DFT results

| Compound | Symmetry | Case | Theory | Remark | Result | expt. |
|---|---|---|---|---|---|---|
| Hf$_2$ZrO$_6$ | No. 164 | - | PBE | - | average electron effective mass 1.06 m_e | - |
| rock-salt ScSb | Fm-3m | - | LDA | - | K$_0$ 78 GPa | bulk modulus 58 GPa |
| wurtzite zinc(II) sulfide | No. 186 | wurtzite input cell | PBEsol | - | calculated direct band gap 2.164 eV | band gap 3.91 eV (2H, 2 K, gap at Gamma) |
| collinsite (Ca$_2$MgH$_4$P$_2$O$_{10}$) | - | (001) biaxial strain, ε = +1% | PBEsol | - | E$_{strain}$ 0.873 meV/atom; ⟨σ$_∥$⟩ (tension positive) 1.794 GPa | - |
| elpasolite Cs2NaLaCl6 | Fm-3m | - | HSE06@PBE | - | calculated direct band gap 6.697 eV | - |
| KInTe$_2$ | No. 140 | under biaxial strain of +4.5% in the (110) plane, other dimensions fixed | PBE | - | mean NN distance 3.124 Å; minimum first-shell distance around K 3.844 Å; distance from potassium to the furthest atom in its first coordination sphere 3.925 Å | - |
| SnSiO$_4$ | No. 113 | (001) biaxial strain, ε = +1.5% | PBE+D3 | - | average electron effective mass 0.26 m_e | - |
| Hg$_4$S$_3$Te | No. 121 | atomic ordering with I$\bar{4}$2m symmetry | Stillinger-Weber (force field) | - | volume per atom 27 A^3/atom | - |
| RbKSn2O3 | R-3m | +1% biaxial strain in the (0001) plane, other dimensions held | PBEsol | without LO-TO splitting | highest-frequency Γ mode without LO–TO splitting 662 cm^-1 | - |
| InGaSe$_2$ | No. 160 | (0001) biaxial strain, ε = +2% | PET-MAD-S 1.6+D3(BJ) (machine-learned potential) | - | softest optical mode frequency at q = 0 (negative if unstable) 45.56 cm^-1 | - |
| BiSbTe$_3$ | No. 160 | - | PBE+D3 | - | E$_f$ -0.2 eV per atom | - |
| NbSSe | No. 186 | - | PBE+D3(BJ) | - | density 5.633 g/cm^3; mean NN distance 2.507 Å; unit-cell edge length a 3.360 Å; lattice parameter c 12.29 Å; average distance from the Nb site to its 6 nearest neighbors 2.531 Å | - |
| A15 V3As | Pm-3n | - | LDA | - | softest optical mode frequency at q = 0 (negative if unstable) 158.0 cm^-1 | - |
| In$_3$GaSe$_3$S | No. 156 | - | LDA | doubtful: it includes the strain energy of another functional's geometry | E$_f$ -0.5 eV per atom | - |
| zirconium germanate | No. 65 | [100] axis strained uniaxially by +2% | HSE06@PBE | - | calculated direct band gap 3.161 eV | - |
| AlB2-type scandium diboride | No. 191 | external pressure of 12 GPa | PBE | - | DOS near E$_F$ (about ±0.2 eV) 0.298 states/eV per atom; Fermi-surface average of v$_F$ 6.128 10⁵ m/s; Drude plasma energy ħω_p averaged over directions 5.718 eV; basal-plane Drude plasma energy ħω_p 5.863 eV; ħω_p,c 5.415 eV; ⟨ρλ⟩ (orientational average) 9.649 10⁻¹⁶ Ω m² | - |